CH<sub>3</sub>-terminated amorphous SiO<sub>2</sub> (4.1 Si-CH<sub>3</sub> nm⁻²), C atom (in C3H6O2; bonded to 2 O and C, and to C of the surface) of reacted EtCOOH (turned into C4H9O2 (with CH3 from the slab, on Si)), coverage = 0.69/nm2; PBEsol ΔSCF on r²SCAN+rVV10 geometries (remark: not checked against measurements; one small patch, and a learned potential made the glass; other products may be lower); core-level C 1s binding-energy shift (relative to C bonded to 2 O and C in gaseous EtCOOH) -1.82 eV